Calculated properties

r²SCAN+U run on BeF₄Fe [#141] finished: maximum local magnetic moment = 3.57 μB, magnetic polarization J = 0.00 T, energy by which FM order is favored over the best competing order = -7 meV per magnetic atom
DFT (PBE) run on EuNi₂Sb₂ [#139] finished: maximum local magnetic moment = 6.79 μB, magnetic polarization J = 0.00 T, magnitude of the spin polarisation of the Fermi-level density of states = 0.0 %, energy by which FM order is favored over the best competing order = -6 meV per magnetic atom